First-principles data

| formula | space group | case | theory | remark | result |
|---|---|---|---|---|---|
| CaLaPt₂Ni₆B₂ | P6/mmm, no. 191 | neutral nickel monovacancy, 36-atom supercell | r2SCAN meta-GGA | - | average outward relaxation of the first-neighbor shell around the defect 0.021 Å; largest host-atom relaxation distance 0.120 Å |
| LaPdNi₄ | Cmmm, no. 65 | neutral nickel monovacancy (11-fold site), 36-atom supercell | r2SCAN meta-GGA | - | average outward relaxation of the first-neighbor shell around the defect -0.021 Å; largest host-atom relaxation distance 0.168 Å |
| In₃GaAl₄P₈ | Pm, no. 6 | neutral phosphorus monovacancy (site 2 of 8), 32-atom supercell | r2SCAN meta-GGA | - | average outward relaxation of the first-neighbor shell around the defect -0.064 Å; largest host-atom relaxation distance 0.394 Å |
| MoMnCo₂ | P4/mmm, no. 123 | neutral manganese monovacancy, 32-atom supercell | r2SCAN meta-GGA | doubtful | average outward relaxation of the first-neighbor shell around the defect -0.032 Å; largest host-atom relaxation distance 0.042 Å |
| Y₄RuPt₃ | P4/mmm, no. 123 | neutral platinum monovacancy (site 2 of 2), 32-atom supercell | r2SCAN meta-GGA | - | average outward relaxation of the first-neighbor shell around the defect -0.002 Å |
| CuGePSe | R3m, no. 160 | neutral germanium monovacancy, 28-atom supercell | r2SCAN meta-GGA | - | average outward relaxation of the first-neighbor shell around the defect -0.120 Å; largest host-atom relaxation distance 0.162 Å |
| magnesium hafnate | R3̄, no. 148 | neutral magnesium monovacancy, 70-atom supercell | r2SCAN meta-GGA | - | average outward relaxation of the first-neighbor shell around the defect 0.169 Å; largest host-atom relaxation distance 0.230 Å |
| TiSi2C3 | Cm | neutral Ti vacancy (site 2 of 2), 48-atom cell | HSE06 hybrid DFT | - | average outward relaxation of the first-neighbor shell around the defect -0.214 Å; largest host-atom relaxation distance 0.928 Å |
| TaNbW₁₄ | Cmmm, no. 65 | neutral tantalum on the tungsten site (site 4 of 6), 32-atom supercell | r2SCAN meta-GGA | - | average outward relaxation of the first-neighbor shell around the defect 0.016 Å; largest host-atom relaxation distance 0.016 Å |
| ScIr2In | P4/mmm | neutral In vacancy, 32-atom cell | r2SCAN meta-GGA | - | average outward relaxation of the first-neighbor shell around the defect -0.051 Å; largest host-atom relaxation distance 0.137 Å |
| W₃VS₅Se₃ | P3m1, no. 156 | neutral sulfur monovacancy (site 5 of 5), 36-atom supercell | r²SCAN+D3(BJ) | - | average outward relaxation of the first-neighbor shell around the defect -0.024 Å; largest host-atom relaxation distance 0.038 Å |
| YGa5Al | P4/mmm | neutral Ga-on-Y antisite, 28-atom cell | r2SCAN meta-GGA | - | average outward relaxation of the first-neighbor shell around the defect -0.099 Å; largest host-atom relaxation distance 0.144 Å |
| Mn₃AgN | P4̄m2, no. 115 | neutral nitrogen on the silver site, 30-atom supercell | r2SCAN meta-GGA | - | average outward relaxation of the first-neighbor shell around the defect -0.223 Å; largest host-atom relaxation distance 2.471 Å |
| TiRh₂Ni | P4/mmm, no. 123 | neutral nickel on the titanium site, 32-atom supercell | r2SCAN meta-GGA | - | average outward relaxation of the first-neighbor shell around the defect -0.031 Å; largest host-atom relaxation distance 0.033 Å |
| Cu₂SiSe₄ | I4̄2m, no. 121 | neutral copper monovacancy, 35-atom supercell | r2SCAN meta-GGA | - | average outward relaxation of the first-neighbor shell around the defect -0.083 Å; largest host-atom relaxation distance 0.086 Å |
| La2Pd4InAl3 | C222 | neutral Al vacancy (5-fold site), 30-atom cell | r2SCAN meta-GGA | - | average outward relaxation of the first-neighbor shell around the defect -0.465 Å; largest host-atom relaxation distance 1.122 Å |
| Mg₃MnN₃ | P3, no. 143 | neutral magnesium on the manganese site, 42-atom supercell | DFT (PBEsol) | - | average outward relaxation of the first-neighbor shell around the defect 0.229 Å; largest host-atom relaxation distance 0.229 Å |
| Sr₄MgZn₃ | Pmm2, no. 25 | neutral magnesium on the strontium site (next to 7 Zn), 32-atom supercell | r2SCAN meta-GGA | - | average outward relaxation of the first-neighbor shell around the defect -0.084 Å; largest host-atom relaxation distance 0.196 Å |
| kingstonite (Rh₃S₄) | - | neutral sulfur monovacancy (site 1 of 4), 42-atom supercell | r2SCAN meta-GGA | - | average outward relaxation of the first-neighbor shell around the defect -0.008 Å; largest host-atom relaxation distance 0.096 Å |
| SrRhAuGa₂ | P4/nmm, no. 129 | neutral gallium on the strontium site, 30-atom supercell | r2SCAN meta-GGA | - | average outward relaxation of the first-neighbor shell around the defect -0.009 Å; largest host-atom relaxation distance 0.178 Å |
| Ga5AlP6 | P-4m2 | neutral P-on-Ga antisite (site 2 of 3), 48-atom cell | r2SCAN meta-GGA | - | average outward relaxation of the first-neighbor shell around the defect 0.020 Å; largest host-atom relaxation distance 0.050 Å |
| Heusler TiCu₂In | - | neutral titanium on the copper site, 32-atom supercell | r2SCAN meta-GGA | - | average outward relaxation of the first-neighbor shell around the defect 0.052 Å; largest host-atom relaxation distance 0.065 Å |
| BaLaF₅ | C2/c, no. 15 | neutral lanthanum on the barium site, 28-atom supercell | HSE06 hybrid DFT | - | average outward relaxation of the first-neighbor shell around the defect -0.093 Å; largest host-atom relaxation distance 0.337 Å |
| LaCuCdAs2 | P3m1 | neutral As vacancy (4-fold site), 45-atom cell | r2SCAN meta-GGA | - | average outward relaxation of the first-neighbor shell around the defect 0.053 Å; largest host-atom relaxation distance 1.222 Å |